compound & symmetry & system & method & result \\
\hline
Rh₄Sn₃Sb & Pm, #6 & neutral Bᵢ, 32-atom cell & DFT (r2SCAN) & greatest distance moved by any host atom 0.311 angstrom \\
ZrCo₂Zn & Fm3̄m, #225 & neutral V_Zr, 32-atom cell & DFT (r2SCAN) & average nearest-neighbor outward relaxation at the defect site -0.126 angstrom; greatest distance moved by any host atom 0.126 angstrom \\